First-principles data

Q: What does CCSD(T)//ωB97X-D3(BJ) give for the gas-phase dissociative electron attachment e⁻ + YO → Y + O⁻ (remark: not checked against measurements; an atom's spin-orbit lowering may be too small)?
A: The thermochemical threshold E_th(0 K) is 5.76 eV.

Q: What does r2SCAN+rVV10 give for the ligand transfer F* + Al(CH3)3 → CH3* + AlF(CH3)2, which hands CH3 to a top Al atom (originally bonded to 6 F) on (01-12) surface of α-AlF3 at its hexacoordinate site (in-plane supercell area: 1.92 nm2)?
A: The ΔZPE of adsorption before reaction is 0.14 eV and the zero-point energy correction to the reaction energy, from separated reactants to separated products is 0.01 eV.